DFT results

compound  symmetry  system  functional  remark  result  lab value
Ca2Cl3Br  P-6m2  (11-20) surface, 4.7 Å film  revPBE+D3(BJ)  -  ionization potential (IP) 6.66 eV  -
hexagonal NbSi₂(0001) surface  -  slab thickness = 6.6 Å  LDA  -  E_vac − E_F 4.32 eV  NbSi2 (P6222): work function 4.34 eV
Sc₂PCl₃  P4/mmm  S at the Cl position (S_Cl) (4-fold site), doped with 8.33% sulfur  PBEsol  doubtful  density of states within about 0.4 eV of the Fermi energy 0.299 states/eV per atom  -
W4Ge3Si5  Cm  -  PBE  -  density of states within about 0.4 eV of the Fermi energy 0.177 states/eV per atom  -
K₂TaNbO₆  Pm  -  PBEsol  -  calculated widest DOS gap near the Fermi level E_F 1.899 eV; calculated energy separation between the highest filled and lowest empty states 1.899 eV  KTa0.5Nb0.5O3 (alloy): band gap 3.6 eV
LaNiSi  I4₁md  -  r²SCAN  -  ΔH_f -0.74 eV/atom  -
Li₂MnF₆  P4₂/mnm  neutral Li vacancy (V_Li), pure-element reservoirs, 36-atom supercell  PBEsol  -  energy of formation 6.11 eV  -
SnSi5Ge5C  Pm  -  LDA  -  density of states within about 0.4 eV of the Fermi energy 0.123 states/eV per atom  -